r2SCAN predicts that a (116)-oriented surface of Cd2Pb3Bi (I41/amd, No. 141) has an electron work function of 4.0 eV.